{"formula": "Zn2MgWO6", "sg": "P21/c", "xc": "r²SCAN", "mean distance from the Zn site to its 8 nearest neighbours [Å]": 2.363}